First-principles data

[r2SCAN+rVV10] anatase-type stannic oxide: static dielectric constant = 8.8; vs measured: SnO2 (P42/mnm): static permittivity 9 (ceramic)